Relaxed structures from a DFT study of Ge on Bi's site in BiSbTe3 (P2/m)

They can include metastable forms and reference structures, such as a clean host or a free molecule. Learned potentials proposed many of the starting structures, and made any amorphous part.

A periodic cell (Bi9GeSb10Te30, charge -1), relaxed in r2SCAN+rVV10:
50
Lattice="-7.5259 8.6777 0.0044 5.0161 4.3389 10.3884 2.5098 8.6777 -10.3928" pbc="T T T"
Sb 1.319 10.832 -8.398
Bi -2.501 13.077 -8.362
Te 0.109 8.666 -6.711
Te 3.811 10.712 -6.723
Te 0.108 13.005 -6.713
Te -3.713 15.335 -6.741
Te -1.225 6.5 -3.756
Te -1.221 10.846 -3.756
Te 2.419 8.684 -3.697
Te -5.116 13.024 -3.688
Te 2.452 13.019 -3.676
Te -1.221 15.155 -3.738
Sb 1.231 6.487 -2.006
Bi -2.512 8.671 -2.03
Sb -6.313 10.839 -2
Sb 1.253 10.837 -1.998
Bi -2.537 12.953 -1.978
Bi 5.078 13.01 -1.984
Sb 1.249 15.154 -2.004
Bi -2.496 17.321 -2.04
Te -0.001 4.338 -0.014
Te -3.797 6.546 -0.006
Te -7.464 8.67 0.022
Te 0.004 8.675 -0.005
Te -3.788 10.81 0.011
Te 3.762 10.838 0.001
Te 0.007 13.01 -0.011
Te -3.762 15.181 0
Te 3.765 15.182 0.003
Te 0.006 17.357 -0.001
Bi 2.487 4.312 2.031
Sb -1.293 6.537 1.989
Ge -5.031 8.702 2.013
Bi 2.502 8.684 2.041
Sb -1.299 10.819 1.974
Sb 6.342 10.883 1.977
Bi 2.5 13.02 2.028
Sb -1.236 15.19 1.992
Te -2.582 8.667 3.584
Te 1.192 6.496 3.742
Te 5.129 8.666 3.675
Te 1.197 10.838 3.743
Te -2.42 12.988 3.676
Te 1.223 15.206 3.742
Te 3.779 6.516 6.644
Te -3.725 10.839 6.636
Te -0.101 8.687 6.69
Te -0.094 13.032 6.689
Bi 2.467 8.705 8.401
Sb -1.272 10.834 8.384

A periodic cell (Bi19GeSb20Te60, charge -1), relaxed in r2SCAN+rVV10:
100
Lattice="10.0357 4.3389 -10.3972 -2.5098 13.0166 10.3928 12.5419 4.3389 10.384" pbc="T T T"
Te 7.617 4.344 -6.71
Te 11.304 6.38 -6.72
Te 13.867 6.509 -3.755
Te 9.973 4.338 -3.69
Te 6.331 6.483 -3.742
Te 9.972 8.661 -3.704
Bi 4.996 4.288 -1.978
Sb 8.751 6.498 -1.996
Sb 16.313 6.524 -2.006
Bi 12.555 8.695 -2.04
Sb 8.774 10.837 -2.02
Te 3.735 2.124 -0.005
Te 7.522 4.335 -0.007
Te 3.756 6.504 -0.004
Te 11.285 6.508 0.011
Te 7.527 8.677 -0.003
Te 15.054 8.682 0.001
Te 11.286 10.848 0
Te 7.527 13.016 -0.015
Bi 2.499 4.279 2.028
Bi 10.007 4.329 2.03
Sb 6.277 6.501 1.989
Sb 13.804 6.51 1.986
Bi 2.492 8.664 2.035
Bi 10.018 8.69 2.034
Bi 17.56 8.681 2.018
Sb 21.392 10.814 1.976
Sb 6.289 10.861 1.999
Sb 13.81 10.862 1.981
Bi 17.553 13.027 2.032
Bi 10.023 13.076 2.015
Sb 6.348 15.222 1.983
Sb 13.753 15.219 1.978
Ge 10.016 17.361 2.042
Te 12.451 17.361 3.604
Te 5.076 4.331 3.689
Te 16.246 6.518 3.748
Te 5.086 8.679 3.685
Te 12.611 8.691 3.683
Te 8.717 10.881 3.749
Te 16.243 10.857 3.747
Te 5.111 13.038 3.685
Te 12.602 13.038 3.678
Te 20.155 13.004 3.675
Te 16.213 15.2 3.743
Te 8.799 15.325 3.669
Te 1.192 6.482 3.751
Te 8.704 6.51 3.752
Te 11.351 6.502 6.629
Te 3.826 10.837 6.63
Te 11.352 10.849 6.627
Te 3.826 15.187 6.631
Te 11.357 15.19 6.638
Te 18.879 15.173 6.619
Te 7.479 4.336 6.723
Te 3.821 6.52 6.654
Te -0.062 8.674 6.7
Te 7.457 8.676 6.693
Te 14.983 8.674 6.692
Te 7.465 13.026 6.687
Te 14.983 13.017 6.694
Te 14.969 17.353 6.684
Bi 17.567 17.351 8.338
Bi 10.103 4.341 8.413
Sb 6.259 6.511 8.398
Sb 13.787 6.501 8.388
Bi 2.495 8.726 8.416
Bi 10.045 8.676 8.355
Sb -1.265 10.846 8.395
Sb 13.785 10.843 8.385
Sb 6.256 10.851 8.382
Bi 2.513 13.015 8.355
Bi 10.044 13.022 8.357
Bi 17.573 12.997 8.353
Sb 6.254 15.188 8.385
Sb 13.788 15.188 8.395
Bi 10.051 17.368 8.366
Te 8.784 6.518 10.391
Te 5.024 8.688 10.391
Te 12.547 8.676 10.374
Te 8.778 10.849 10.384
Te 1.227 10.891 10.392
Te -2.452 13.016 10.401
Te 5.01 13.019 10.382
Te 12.541 13.016 10.386
Te 8.775 15.186 10.39
Te 16.304 15.184 10.389
Te 12.547 17.356 10.399
Te 16.31 19.524 10.383
Sb 11.299 10.834 12.39
Bi 7.497 13.017 12.425
Sb 3.711 15.156 12.383
Sb 11.297 15.187 12.377
Bi 15.058 17.358 12.421
Te 10.095 13.014 14.076
Te 6.172 15.176 14.141
Te 13.731 15.187 14.138
Te 10.094 17.357 14.076
Te 8.839 15.184 17.022
Te 12.473 17.35 17.072

A periodic cell (Bi9GeSb10Te30, charge -1), relaxed in HSE06:
50
Lattice="-7.5259 8.6777 0.0044 5.0161 4.3389 10.3884 2.5098 8.6777 -10.3928" pbc="T T T"
Sb 1.324 10.838 -8.41
Bi -2.502 13.084 -8.377
Te 3.793 10.731 -6.753
Te -3.733 15.323 -6.764
Te 0.107 8.675 -6.747
Te 0.105 13.011 -6.745
Te -1.211 6.498 -3.717
Te 2.425 8.677 -3.664
Te -1.209 10.84 -3.719
Te -5.113 13.021 -3.654
Te -1.207 15.156 -3.706
Te 2.445 13.011 -3.649
Sb 1.228 6.481 -1.998
Bi -2.507 8.667 -2.017
Sb -6.316 10.833 -1.996
Sb 1.253 10.831 -1.99
Bi -2.53 12.95 -1.963
Bi 5.086 13.007 -1.97
Sb 1.242 15.142 -1.999
Bi -2.487 17.316 -2.026
Te 0.002 4.334 -0.018
Te -3.789 6.533 -0.012
Te -7.475 8.669 0.013
Te 0 8.675 -0.005
Te -3.779 10.816 0.007
Te 3.757 10.84 0.002
Te 0.009 13.013 -0.013
Te -3.763 15.181 -0.001
Te 3.764 15.18 -0.002
Te 0.008 17.356 -0.002
Bi 2.481 4.313 2.017
Sb -1.293 6.547 1.984
Ge -5.039 8.702 2.011
Bi 2.494 8.689 2.03
Sb -1.302 10.826 1.966
Sb 6.35 10.895 1.967
Bi 2.493 13.024 2.016
Sb -1.234 15.2 1.985
Te -2.569 8.677 3.564
Te 5.129 8.671 3.639
Te -2.429 12.993 3.642
Te 1.181 6.502 3.706
Te 1.188 10.841 3.707
Te 1.21 15.211 3.707
Te 3.796 6.507 6.683
Te -0.098 8.681 6.725
Te -3.715 10.835 6.673
Te -0.091 13.023 6.725
Bi 2.471 8.703 8.417
Sb -1.274 10.826 8.389

A periodic cell (Bi9GeSb10Te30, net moment 1 μB), relaxed in HSE06:
50
Lattice="-7.5259 8.6777 0.0044 5.0161 4.3389 10.3884 2.5098 8.6777 -10.3928" pbc="T T T"
Sb 1.318 10.841 -8.405
Bi -2.501 13.082 -8.369
Te 0.109 8.676 -6.733
Te 3.791 10.721 -6.736
Te 0.11 13.006 -6.733
Te -3.723 15.325 -6.746
Te -1.207 6.506 -3.732
Te 2.431 8.681 -3.676
Te -1.206 10.846 -3.732
Te -5.111 13.032 -3.677
Te 2.447 13.007 -3.666
Te -1.197 15.162 -3.717
Sb 1.234 6.482 -2.009
Bi -2.504 8.671 -2.026
Sb -6.31 10.833 -2.02
Sb 1.256 10.827 -2.003
Bi -2.529 12.951 -1.974
Bi 5.09 13.004 -1.979
Sb 1.25 15.136 -2.011
Bi -2.48 17.317 -2.03
Te 0 4.337 -0.023
Te -3.79 6.532 -0.015
Te -7.47 8.673 0.007
Te 0 8.675 -0.005
Te -3.783 10.816 0.009
Te 3.759 10.842 0.003
Te 0.007 13.01 -0.008
Te -3.764 15.18 0.003
Te 3.767 15.178 0.002
Te 0.01 17.35 0.001
Bi 2.481 4.316 2.026
Sb -1.298 6.548 1.986
Ge -5.054 8.706 2.038
Bi 2.49 8.688 2.04
Sb -1.311 10.833 1.975
Sb 6.344 10.902 1.977
Bi 2.486 13.02 2.031
Sb -1.236 15.208 2
Te -2.597 8.669 3.572
Te 1.168 6.496 3.719
Te 5.133 8.678 3.66
Te 1.175 10.831 3.726
Te -2.432 12.993 3.66
Te 1.206 15.207 3.727
Te 3.804 6.51 6.664
Te -0.105 8.672 6.707
Te -3.705 10.838 6.662
Te -0.093 13.018 6.705
Bi 2.479 8.702 8.402
Sb -1.262 10.82 8.377

A periodic cell (Bi9GeSb10Te30, charge -1), relaxed in DD-RSH-CAM:
50
Lattice="-7.5259 8.6777 0.0044 5.0161 4.3389 10.3884 2.5098 8.6777 -10.3928" pbc="T T T"
Sb 1.324 10.836 -8.406
Bi -2.5 13.082 -8.366
Te 0.109 8.672 -6.719
Te 3.8 10.726 -6.723
Te 0.108 13.007 -6.717
Te -3.726 15.325 -6.736
Te -1.216 6.498 -3.751
Te -1.213 10.842 -3.752
Te 2.422 8.679 -3.692
Te -5.114 13.024 -3.682
Te 2.446 13.013 -3.676
Te -1.212 15.153 -3.738
Sb 1.227 6.484 -2.002
Bi -2.508 8.667 -2.028
Sb -6.317 10.837 -2.001
Sb 1.252 10.834 -1.994
Bi -2.532 12.951 -1.973
Bi 5.083 13.008 -1.981
Sb 1.242 15.146 -2.003
Bi -2.489 17.317 -2.036
Te 0.001 4.335 -0.018
Te -3.793 6.538 -0.01
Te -7.468 8.669 0.017
Te 0.001 8.675 -0.005
Te -3.783 10.812 0.009
Te 3.759 10.839 0.002
Te 0.009 13.012 -0.012
Te -3.764 15.182 -0.001
Te 3.764 15.181 -0.001
Te 0.008 17.355 -0.002
Bi 2.483 4.314 2.027
Sb -1.29 6.543 1.987
Ge -5.037 8.701 2.022
Bi 2.496 8.687 2.04
Sb -1.3 10.825 1.97
Sb 6.349 10.891 1.972
Bi 2.495 13.023 2.027
Sb -1.232 15.196 1.988
Te -2.572 8.674 3.586
Te 1.186 6.501 3.74
Te 5.131 8.669 3.667
Te 1.192 10.841 3.74
Te -2.425 12.991 3.67
Te 1.215 15.212 3.74
Te -3.719 10.835 6.64
Te 3.788 6.51 6.65
Te -0.102 8.684 6.696
Te -0.094 13.026 6.697
Bi 2.469 8.703 8.405
Sb -1.275 10.829 8.385

A periodic cell (Bi9GeSb10Te30, net moment 1 μB), relaxed in DD-RSH-CAM:
50
Lattice="-7.5259 8.6777 0.0044 5.0161 4.3389 10.3884 2.5098 8.6777 -10.3928" pbc="T T T"
Sb 1.318 10.839 -8.4
Bi -2.499 13.079 -8.358
Te 0.108 8.674 -6.707
Te 3.798 10.716 -6.709
Te 0.111 13.004 -6.706
Te -3.717 15.326 -6.721
Te -1.213 6.506 -3.763
Te -1.211 10.848 -3.764
Te 2.429 8.683 -3.701
Te -5.11 13.035 -3.703
Te 2.451 13.008 -3.691
Te -1.204 15.159 -3.747
Sb 1.232 6.485 -2.014
Bi -2.505 8.671 -2.037
Sb -6.312 10.836 -2.025
Sb 1.254 10.83 -2.008
Bi -2.53 12.953 -1.983
Bi 5.088 13.005 -1.989
Sb 1.249 15.14 -2.015
Bi -2.482 17.318 -2.04
Te -0.001 4.338 -0.023
Te -3.794 6.536 -0.013
Te -7.464 8.672 0.011
Te 0.001 8.675 -0.005
Te -3.787 10.812 0.012
Te 3.76 10.842 0.003
Te 0.006 13.01 -0.008
Te -3.764 15.18 0.003
Te 3.767 15.179 0.003
Te 0.01 17.35 0.001
Bi 2.483 4.316 2.036
Sb -1.295 6.545 1.991
Ge -5.051 8.705 2.048
Sb -1.308 10.831 1.98
Sb 6.343 10.898 1.982
Bi 2.489 13.02 2.041
Sb -1.235 15.204 2.003
Bi 2.492 8.686 2.05
Te -2.599 8.667 3.593
Te 5.133 8.676 3.686
Te -2.43 12.991 3.686
Te 1.174 6.496 3.752
Te 1.18 10.831 3.757
Te 1.212 15.208 3.758
Te 3.796 6.514 6.633
Te -3.71 10.838 6.632
Te -0.106 8.675 6.68
Te -0.093 13.022 6.679
Bi 2.476 8.703 8.392
Sb -1.264 10.823 8.372
